Q: What does DFT-r2SCAN give for Ca2CuAl4Ge2 (I4/mmm, no. 139)?
A: The worst-axis ρ0λ is 35.4 ×10⁻¹⁶ Ω m².

Q: What does DFT-r2SCAN give for the 119Sn Mössbauer parameters of Ag3Sn (I4/mmm, no. 139)?
A: The Sn Mössbauer shift δ (w.r.t. CaSnO3 or SnO2) is 2.11 mm/s and the Mössbauer quadrupole splitting of tin is -0.02 mm/s.

Task: estimate the DFT-r2SCAN result for ScNb3Sn2C2 (P3m1, no. 156).
Answer: mean atoms-in-molecules (AIM) charge on Sc 1.56 e, mean atoms-in-molecules (AIM) charge on Nb 1.29 e, mean atoms-in-molecules (AIM) charge on Sn -0.76 e and mean atoms-in-molecules (AIM) charge on C -1.95 e

Q: What does DFT-r2SCAN give for Y9Mg4Ru (P63/mmc)?
A: The mean Y Bader volume is 25.6 Å^3, the mean Mg Bader volume is 30.2 Å^3 and the mean Ru Bader volume is 39.1 Å^3.